First-principles data

[DFT-HSE06] ScK₃F₆ (I4/m, tetragonal): E_form = -3.44 eV per atom
[DFT-r2SCAN] Hg₂BeSeTe₂ (Imm2, orthorhombic): E_form = -0.28 eV per atom
[DFT-PBEsol] AgTaHf (P4/nmm, tetragonal): E_form = -0.07 eV per atom
[DFT (LDA)] TlSbSeTe (R3m) (remark: doubtful: it includes the strain energy of another functional's geometry): E_form = -0.22 eV per atom